DFT results

bare Mo(110) slab, tetrakis(dimethylamido)hafnium adsorbed on a full inhibitor layer of (dimethylamino)trimethylsilane (bound by SiMe3(NMe2) → SiC5H14N* + ½ H2; 2.0 per nm²), less one molecule per cell,, 1.54 nm² cell, gas at 10 Pa
functional: transition-state theory on rev-vdW-DF2//r²SCAN+rVV10
remark: not checked against measurements; with estimated vibrations
base-10 logarithm of the equilibrium fractional coverage of the intact adsorbate at 250 °C, without reactions: 0.0

cubic BAs [F-43m], F on As's site, with the pure elements as reservoirs
functional: rev-vdW-DF2 with HSE06 band edges
remark: not checked against measurements
defect formation energy E^f for a mid-gap Fermi level: 1.26 eV
favoured charge state with the Fermi energy at the middle of the band gap: 0.00 e